barium strontium cobalt oxide (BaSr2Co3O6) (C2, No. 5) was studied in DFT-HSE06, where its average distance from the Co site to its 4 nearest neighbors equals 1.974 Å.